With DFT (r2SCAN), we obtain for the recoil ejection of AlF from the surface of AlN(0001), with three F for every four top Al atoms (kick along the outward normal to the group AlF as a whole with ligands that it shared with its neighbours, which has 3 Al-N, 1 Al-F and 1 F-Al bonds to the surface and whose Al lies 1.69 Å below the highest atom, 1.00 nm² cell at 0 K) a mean length of its Al-N bonds to the surface before the kick of 1.92 Å, a pre-recoil Al–F bond distance between the kicked species and the surface of 2.12 Å, a pre-recoil F–Al bond distance between the kicked species and the surface of 1.85 Å, an Al-F bond length within the group before the kick of 2.12 Å, a pre-recoil total Bader charge of the fragment of 1.54 e and an initial Bader charge of the Al recoil atom of 2.44 e.
Calculations on Sr on Hf's site next to interstitial H in HfO2 (Pca21) (charge -3, C1 symmetry, local vibrational mode: the highest of 3) with DFT (r2SCAN) yield a deuterium isotopic shift Δν in the harmonic approximation (D substituted for the defect H) of -423.1 1/cm and a harmonic isotopic frequency ratio ω_H/ωD (D substituted for the H atom of the defect) of 1.398.
With r²SCAN with half a core hole, we obtain for an O atom (neighbours Zn at 1.96 Å (which has 4 O), Zn at 2.00 Å (4 O), Zn at 2.05 Å (4 O), Zn at 2.19 Å (4 O), In at 2.60 Å (6 O)) in amorphous oxide with a metal composition of In:Ga:Zn = 1:3:6 (defect-free, melt-quenched sample 5, broadened by 1 eV, energy scale aligned to the experimental peak of ZnO) (remark: not checked against measurements; a learned potential made the glass) a σ_peak (O K-edge absorption, 1st of 3 peaks) of 1.31 Mb, an O K-edge XAS peak cross-section (peak 2 of 3) of 1.08 Mb and an O K-edge XANES peak cross-section (peak 3 of 3) of 0.70 Mb.
With HSE06 on r²SCAN geometries, we obtain for a Zn atom (bonded to 5 O at 1.97 to 2.20 Å) in amorphous oxide with a metal composition of In:Ga:Zn = 1:3:2 (defect-free quenched configuration #6) (remark: such values missed their lab check; a learned potential made the glass) a QCC C_Q for Zn-67 of 15.7 MHz.